{"formula": "HfO2(-111) (monoclinic, chlorinated surface, 9.2 Cl/nm²)", "case": "ligand transfer Cl* + HCOOH → HCOO* + HCl, which hands HCOO to a top Hf atom (originally bonded to 4 O and 3 Cl), 1.31 nm² cell", "xc": "r²SCAN+rVV10", "remark": "includes the strain of a crowded layer", "O-Hf distance at the transition state (a bond that the reaction forms) [Å]": 2.06, "H-Cl distance at the transition state (a bond that the reaction forms) [Å]": 1.65, "H-O distance at the transition state (a bond that the reaction breaks) [Å]": 1.12, "Cl-Hf distance at the transition state (a bond that the reaction breaks) [Å]": 4.17, "lower bound on the transition state's imaginary frequency [cm-1]": 61}